DFT results

Q: What does PBEsol on r²SCAN+rVV10 geometries give for perovskite CaTiO3 with 1 K for Ca and 1 Ta for Ti in 8 formula units (one quasi-random cell, stress-free, space group P1, pseudocubic axes a ≤ b ≤ c) (remark: not checked against measurements)?
A: The average BEC of Ca along a is 2.44 e, the avg. Ca Born effective charge (BEC, bb component) is 2.43 e, the mean Ca Born charge Z* parallel to the c axis is 2.50 e, the average BEC of K along a is 1.15 e, the avg. K Born effective charge (BEC, bb component) is 1.21 e and the mean K Born charge Z* parallel to the c axis is 1.09 e.